Calculated properties

r2SCAN gives TaSr3KO6 (R-3c, No. 167) a total magnetic moment per atom of 0.00 Bohr magnetons per atom.